Simulation summary

C16H8S4Se4 in P-1 / r2SCAN+rVV10 / electron effective mass m* 2.40 m_0
Ag2Be2F7K in R32 / r²SCAN / electron effective mass m* 0.92 m_0